DFT results

compound & case & method & remark & result \\
\hline
[SiO$_2$(OH)$_2$]²⁻ + C$_7$H$_6$O$_3$ ⇌ [SiO(C$_7$H$_4$O$_3$)(OH)$_2$]²⁻ + H$_2$O in water & ligand, in any protonation state: salicylate & r²SCAN-D4/SMD//B3LYP-D4 with no outer waters & not checked against measurements, and ωB97M-V/SMD's mean absolute error on binding constants is 9.3 log units & logarithm of the equilibrium constant (log_10 K) at 25 °C 12.2 \\
ligand exchange between [WO$_2$(C$_2$O$_4$)(OH)(H$_2$O)]⁻ and C$_2$H$_2$O$_4$ yielding [WO$_2$(C$_2$HO$_4$)(C$_2$O$_4$)(H$_2$O)]⁻ and H$_2$O in aqueous solution & ligand, in any protonation state: oxalate & r²SCAN-D4/SMD//B3LYP-D4 with 12 explicit outer waters & not checked against measurements, and ωB97M-V/SMD's mean absolute error on binding constants is 2.5 log units; a structure keeps a stray imaginary mode; a species may have a lower form & logarithm of the equilibrium constant (log_10 K) at 25 °C -8.4 \\
[Ge(OH)$_4$](aq) + C$_6$H$_6$O ⇌ [Ge(C$_6$H$_5$O)(OH)$_3$(H$_2$O)](aq) & ligand, in any protonation state: phenolate & ωB97M-V/SMD//B3LYP-D4 with 12 explicit outer waters & not checked against measurements, and ωB97M-V/SMD's mean absolute error on binding constants is 2.5 log units & logarithm of the equilibrium constant (log_10 K) at 25 °C -2.4; standard reaction Gibbs energy at 25 °C 14.0 kJ/mol \\
complexation of aqueous Mo(OH)$_4$(H$_2$O)$_2$ by C$_3$H$_4$O$_4$ to form MoO(C$_3$H$_2$O$_4$)(H$_2$O)$_3$ plus 2 H$_2$O & ligand, in any protonation state: malonate & ωB97M-V/SMD//B3LYP-D4 with 12 explicit outer waters & not checked against measurements, and ωB97M-V/SMD's mean absolute error on binding constants is 2.5 log units & logarithm of the equilibrium constant (log_10 K) at 25 °C 7.0; standard reaction Gibbs energy at 25 °C -40.2 kJ/mol \\